Computed values

## self-trapped hole center in a-InGaZnO₄ (peroxide configuration, q = +2), on atoms within a few Å of an O site at the VBM, initially bonded to Ga (1.79 Å), Zn (1.90 Å) and Zn (2.05 Å)
HSE06 (relaxed in HSE06) results
remark: a learned potential made the glass; not checked against measurements, and a related check on crystals missed; one site in one model
correlation energy U including structural relaxation: -0.25 eV

## α-cristobalite SiO₂(101) surface with 4.9 NH₂ groups per nm², surface N atom (bonded to 2 H and Si; level with the surface's top heavy atom; one of 4 alike)
PBEsol ΔSCF on r²SCAN+rVV10 geometries results
remark: its lab check passed, but had no case like this; one of several forms of this termination; the surface is metastable, as it has a lower form
nitrogen 1s ionisation energy referred to the vacuum level and calibrated against one measured line: 403.11 eV